DFT results

Calculations on the (001) surface of monoclinic (P21/c) Hf0.5Zr0.5O2 (with water at a chemical potential of -1.0 eV from a free molecule's energy at 0 K, lowest termination found) with r2SCAN+rVV10 (remark: not checked against measurements) yield a water coverage of 7.5 H2O per nm².
With r2SCAN+rVV10, we obtain for the (110) surface of non-polar orthorhombic (Pbcn) ZrO2 (with water at a chemical potential of -1.5 eV from a free molecule's energy at 0 K, lowest termination found) (remark: not checked against measurements; the Pbcn crystal isn't quite a minimum) a water coverage of 5.1 H2O per nm².